Computed values

Ba4AsH5 (C2/m) by r2SCAN+rVV10 => energy above hull (E_hull) 80 meV per atom, cohesive energy Ec 3.13 eV per atom, density ρ 4.24 g/cm3